* amorphous-phase Nb₂O₅, reaction Nb-O + H2 → Nb-H + H-O of one molecule with one Nb-O bond, for one 3.99 Å Nb–O bond chosen for its low-energy transition state, attacked Nb coordinated by 6 O, leaving O by 2 Nb, Nb–O–Nb angles 55° and 167° to that bond: r2SCAN+rVV10 (remark: a learned potential made the glass; other bonds change too; reducing the cations instead may be far more favourable; the attacked bond doesn't fully break; counted from a lower form of the glass) zero-point vibrational energy (ZPVE) correction to the saddle-point energy relative to the free molecule and the gas-free glass 0.09 eV, ZPE correction to the reaction energy (from the gas-phase molecule and pristine glass) 0.21 eV
* Cl-covered Ge(001)-2×1, reaction P(SiH3)3(g) + Cl* → P(SiH3)2* + SiH3Cl(g) (exchange with a surface group; the two bonds swap partners) at a surface Ge atom, 2.56 nm² cell: r2SCAN+rVV10 zero-point vibrational energy (ZPVE) correction to the TS energy, relative to the separated reactants 0.08 eV, ΔE_ZPE of the overall reaction, from separated reactants to separated products 0.04 eV
* amorphous SiO₂ containing one OH for every six silicon atoms (simulated as Si₃₆O₇₅H₆), reaction Si-OH + HBr → Si-Br + H2O of one molecule with one Si-OH bond, single site chosen for low TS energy, bond length: 1.61 Å, attacked Si coordination: 4 O, leaving O coordination: 1 H + 1 Si, bond angle at that O: 125°: r2SCAN+rVV10 (remark: the glass is a bond-switching model; the highest of 2 saddles) zero-point vibrational energy (ZPVE) correction to the saddle-point energy relative to the free molecule and the gas-free glass 0.16 eV
* Cl-terminated Si(100)-(2×1), one Cl per dimer atom, etch step Cl(g) → Cl (on its neighbour Si), with none of the surface's bonds parted (the first reaction of Cl• near the Si-Si back bond of (*Si)2(*SiCl)SiCl; doped with As; As in place of a subsurface Si, two bonds from the site), 1.18 nm² slab cell: r2SCAN+rVV10 (remark: the etchant has already bound at the start; the saddle may be that of another motion; without the halogen atom's spin-orbit coupling) ZPE correction to ETS (referenced to separated reactants) 0.01 eV
* amorphous-phase Ga₂O₃, reaction Ga-O + NH3 → Ga-NH2 + H-O of one molecule with one Ga-O bond, at a typical 1.88 Å bond making Ga–O–Ga angles of 123° and 136°, target Ga bonded to 4 O, leaving O to 3 Ga: r2SCAN+rVV10 (remark: a learned potential made the glass; other bonds change too; the attacked bond doesn't fully break) zero-point vibrational energy (ZPVE) correction to the saddle-point energy relative to the free molecule and the gas-free glass 0.02 eV, ZPE correction to the reaction energy (from the gas-phase molecule and pristine glass) 0.15 eV
* amorphous-phase ZrO₂, reaction Zr-O + CH3OH → Zr-OCH3 + H-O of one molecule with one Zr-O bond, 2.18 Å bond (low-product choice), Zr attacked with 6 O neighbours, leaving O with 4 Zr neighbours at 100°, 103° and 106° to the bond: r2SCAN+rVV10 (remark: a learned potential made the glass; other bonds change too; the attacked bond doesn't fully break) zero-point vibrational energy (ZPVE) correction to the saddle-point energy relative to the free molecule and the gas-free glass -0.01 eV, ZPE correction to the reaction energy (from the gas-phase molecule and pristine glass) 0.09 eV
* amorphous-phase GeSe, reaction Ge-Se + H2 → Ge-H + H-Se of one molecule with one Ge-Se bond, single typical site: bond length 2.52 Å, Ge under attack with 3 Se neighbors, departing Se with 2 Ge neighbors and a bond angle of 109°: r2SCAN+rVV10 (remark: a learned potential made the glass; the attacked bond doesn't fully break; includes a lasting rearrangement of the glass) zero-point vibrational energy (ZPVE) correction to the saddle-point energy relative to the free molecule and the gas-free glass 0.04 eV, ZPE correction to the reaction energy (from the gas-phase molecule and pristine glass) 0.11 eV
* amorphous-phase La₂O₃, reaction La-O + NH3 → La-NH2 + H-O of one molecule with one La-O bond, one typical reaction site, bond length 2.46 Å, first shell of the attacked La: 7 O, of the leaving O: 4 La at 104°, 106° and 135° to the bond: r2SCAN+rVV10 (remark: a learned potential made the glass; other bonds change too; the attacked bond doesn't fully break; includes a lasting rearrangement of the glass) zero-point vibrational energy (ZPVE) correction to the saddle-point energy relative to the free molecule and the gas-free glass -0.05 eV, ZPE correction to the reaction energy (from the gas-phase molecule and pristine glass) 0.05 eV
* InN (0001) growth surface, 2×2, with N adatoms and H surface coverage, reaction NH2(g) + H* → NH3(g) (abstraction by a radical) at a surface N adatom, in-plane supercell area 1.30 nm²: r2SCAN+rVV10 zero-point vibrational energy (ZPVE) correction to the TS energy, relative to the separated reactants 0.07 eV, ΔE_ZPE of the overall reaction, from separated reactants to separated products 0.11 eV
* hydrogenated amorphous silicon carbide (SiC:H) with 42% H (modelled as Si40C44H60), reaction Si-CH3 + H2S → Si-SH + CH4 of one molecule with one Si-CH3 bond, at one 1.89 Å bond picked for a low product, with the attacked Si bonded to 4 C, and the leaving C to 3 H and 1 Si at angles of 104°, 109° and 122° to the bond: r2SCAN+rVV10 (remark: the glass is a bond-switching model; the highest of 2 saddles) zero-point vibrational energy (ZPVE) correction to the saddle-point energy relative to the free molecule and the gas-free glass -0.02 eV
* amorphous-phase WO₃, reaction W-O + NH3 → W-NH2 + H-O of one molecule with one W-O bond, W–O bond length 1.69 Å (typical site), attacked W coordination 6 O, leaving O coordination 1 W: r2SCAN+rVV10 (remark: a learned potential made the glass; its cells are open ones, with large voids; the attacked bond doesn't fully break) zero-point vibrational energy (ZPVE) correction to the saddle-point energy relative to the free molecule and the gas-free glass -0.02 eV, ZPE correction to the reaction energy (from the gas-phase molecule and pristine glass) 0.11 eV
* amorphous MgAl2O4, reaction Mg-O + HF → Mg-F + H-O of one molecule with one Mg-O bond, at one 1.96 Å bond picked for a low transition state, with the attacked Mg bonded to 5 O, and the leaving O to 2 Al and 1 Mg at angles of 109° and 133° to the bond: r2SCAN+rVV10 (remark: a learned potential made the glass; other bonds change too; rough, as the saddle's unstable mode wasn't resolved; the attacked bond doesn't fully break) zero-point vibrational energy (ZPVE) correction to the saddle-point energy relative to the free molecule and the gas-free glass 0.00 eV